With PBEsol on rescaled r2SCAN geometries, we obtain for a freestanding 0.73-nm-thick (11-20)-oriented thin film of TaN (space group P-6m2) (5-layer slab) (remark: not checked against measurements) an energy per atom relative to the bulk crystal at 0 K of 0.627 eV/atom and a surface excess energy based on nominal area at 0 K of 3.45 J/m^2.
Calculations on interstitial Cl in amorphous In-Ga-Zn oxide (In:Ga:Zn = 1:3:6) (at a site where it rests at charge -1 as a chloride ion, with Cl bonded to Zn at 2.36 Å, Zn at 2.51 Å, Fermi level at the conduction band minimum, against ½Cl2) with r2SCAN meta-GGA (remark: a learned potential made the glass; not checked against measurements; one site in one model) yield a defect formation energy E^f[X^q] for q = -1 of -1.57 eV.